DFT results

Compound	Symmetry	System	Theory	Remark	Electron work function [eV]
Rh₂CoAl	#225	(110) face, 8.3 Å slab	DFT-r2SCAN	-	4.77
PdNi₃	#123	(110) face, 5.5 Å slab	mBEEF	-	4.85
Hf2ZrNi	P4/mmm	(110) surface, 8.9 Å film	DFT-PBEsol	-	3.87
ZnInGa	-	(001) thin film, ~12 Å thick, indexed on the ordered crystal's axes	DFT-r2SCAN	-	4.16
Hf2TiN	Immm	(010) surface, 10.2 Å film	DFT-HSE06	-	3.36
BaIrAs₂	-	(001) thin film, ~11 Å thick, indexed on the ordered crystal's axes	HISS	-	3.46
PdAu₃Sn₆	#14	(001) face, 14.4 Å slab	DFT-r2SCAN	doubtful: the cells may differ in a second way, such as a distortion that only some of them made, so their differences needn't come from the stated change	4.23
TaCrN	#157	(101̄0) face, 13.1 Å slab	DFT-r2SCAN	doubtful	3.72
Sr₂Cu	#139	(110) face, 8.0 Å slab	DFT (LDA)	-	2.75
Ni₂CuAl₂	#156	(112̄0) face, 7.9 Å slab	r²SCAN+rVV10	-	4.74
BaNiGa₃	#107	(100) face, 8.8 Å slab	r²SCAN+rVV10	-	3.44
Ca₄Mg	#87	(101) face, 11.1 Å slab	DFT (LDA)	-	2.81